First-principles data

| crystal | symmetry | case | functional | remark | result |
|---|---|---|---|---|---|
| Cu | Fm-3m | cleavage through a sheet of Mn on Cu sites in the (111) plane, 6.03 Mn per nm² or 1 per 3 primitive cells of the plane, neutral cell, cut between atomic planes 2.06 Å apart, with Mn in the crystal before cleaving | r2SCAN | - | QTAIM atomic charge q(Mn) 0.68 e; minimum Mn-Cu distance 2.527 Å; magnetic moment on the Mn atom 3.72 μB; out-of-plane expansion at the sheet 0.11 Å |
| excess Mn atom dissolved in fluorosilicate glass (SiOF) at 7% F | - | total charge +1, sample mean over the set of cells | r2SCAN | the glass is a bond-switching model | Bader net charge q_B of Mn at the top of the migration barrier 1.00 e; M_tot at the migration TS 6 μB; closest-atom distance from Mn in the transition-state configuration for migration 2.29 Å; deformation energy of the glass at the diffusion transition state 0.56 eV |
| Ti3SiC2 | No. 194 | Mn substitutional on Si | r2SCAN | - | QTAIM atomic charge q(Mn) -0.28 e; magnetic moment on the Mn atom 3.56 μB; Ω_rel 4.5 Å3; minimum Mn-Ti distance 2.75 Å; minimum Mn-Si distance 2.85 Å |
| additional Mn atom in organosilicate glass (SiCOH) with a 25% fraction of CH2 bridging groups | - | total charge +1, sample mean over the set of cells | r2SCAN | the glass is a bond-switching model | Bader net charge q_B of Mn at the initial site of the migration path 0.91 e; total magnetic moment in the initial state of migration 6 μB; closest-atom distance from Mn at the starting site for migration 2.22 Å; deformation energy of the glass, initial site of the hop 0.54 eV |
| PtAl2 | No. 225 | vacancy-mediated migration of Mn, occupying the Al lattice site, associated with a missing Al atom | r2SCAN | - | manganese Bader net charge in the minimum-energy state 0.87 e; magnetic moment of Mn in the lowest-energy state 4.04 μB; relaxation volume in the lowest-energy state -4.3 Å3; d_min(Mn-Pt) in the lowest-energy configuration 2.58 Å; d_min(Mn-Al) in the lowest-energy configuration 2.93 Å |
| (2×1)-reconstructed Si(100) surface with each dimer atom capped by one H | - | Mn atom (in C7H9Mn; bonded to 5 C, and to Si of the surface) of the adsorbed product of the step Si-H* + Mn(EtCp)2 → Si-Mn(EtCp)* + EtCpH, surface coverage 0.85 nm⁻² | r²SCAN on r²SCAN+rVV10 geometries | the product may have lower forms; less sure, as electrons probably drifted into a level that the hole pulls down | atoms-in-molecules (AIM) charge on Mn with the core vacancy present and its charge counted 0.89 e; Mn local magnetic moment (spin part, with core hole) 3.39 μB; increase in the adsorbate's Bader electron population with the core hole (an overestimate of the charge transfer) 0.63 |
| TiTaN2 | No. 141 | Mn substitutional on Ti, ordered alloy | r2SCAN | - | QTAIM atomic charge q(Mn) 1.33 e; magnetic moment on the Mn atom 4.00 μB; Ω_rel 1.8 Å3; minimum Mn-N distance 2.17 Å |